DFT results

Formula	Symmetry	Functional	Result
Zr2Cu2Sn	Cmmm	r²SCAN	interband ε2 (0.5 eV) 46; interband ε2 (0.75 eV) 31; interband ε2 (1 eV) 32; interband ε2 (1.25 eV) 24; interband ε2 (1.5 eV) 25; interband ε2 (2 eV) 21
K3Y2PaS6	C2/m	r²SCAN+rVV10	magnetic moment 0.00 μB/atom
VMn3Ir12	No. 123	r²SCAN	calculated band gap with spin-orbit coupling 0.00 eV
TlBiSiS4	No. 14	r²SCAN+rVV10	nearest neighbours (Si–S) 2.11 Å; nearest neighbours (Bi–S) 2.78 Å; nearest neighbours (Tl–S) 3.18 Å
ZrRh5In2	No. 139	r²SCAN	width of hyperbolic range 0.00 eV; mean interband ε2 from 800 to 2500 nm 55
Rb2MgThTe4	No. 10	r²SCAN+rVV10	nearest neighbours (Mg–Te) 3.05 Å; nearest neighbours (Th–Te) 3.12 Å; nearest neighbours (Rb–Te) 3.57 Å
Rb2MnSnO4	No. 82	r²SCAN+U	field gradient Vzz (O) 8.51 ×10²¹ V/m²; field gradient's asymmetry (O) 0.04; quadrupole coupling size (O) 5.27 MHz; highest NQR line (O) 1.58 MHz
Mg2BeCl6	C2/c	r²SCAN+rVV10	formation energy -1.96 eV/atom
Y6Mg23Rh	No. 225	r²SCAN	formation energy -0.14 eV/atom
YTaN2	No. 194	r²SCAN	mean Bader basin volume (Y) 11.9 Å³; mean Bader basin volume (Ta) 12.5 Å³; mean Bader basin volume (N) 11.9 Å³
NaCe2Br6	P-31m	r²SCAN+U	electron mass (in the ab plane) 9.2 m_e
Mn2Ti3O8	C2/m	r²SCAN+U	elastic constant (C46) -24.3 GPa